Simulation summary

monoclinic HfO2 (P21/c), interstitial Cu, net spin 0 μB at charge +1 and 1 μB at charge 0 by HSE06 (remark: one charge is never the lowest (negative U); such energies were too low in their lab check) => vertical photoionisation energy for electron release from charge state 0 1.96 eV